First-principles data

## initially clean Mo(110) surface with Br at a coverage of 4.8 × 10¹⁴ cm⁻², recoil ejection of MoBr from the surface, kick along the outward normal to the group MoBr as a whole with ligands that it shared with its neighbours, which has 10 Mo-Mo and 2 Br-Mo bonds to the surface and whose Mo lies 2.13 Å below the highest atom, 0.84 nm² cell at 0 K
r2SCAN molecular dynamics results
remark: not checked against measurements
estimated outward translational kinetic energy of emitted MoBr far from the surface, given a recoil of 9.63 eV: 0.01 eV
estimated outward translational kinetic energy of emitted MoBr far from the surface, given a recoil of 10.16 eV: 0.49 eV
estimated outward translational kinetic energy of emitted MoBr far from the surface, given a recoil of 12.1 eV: 2.62 eV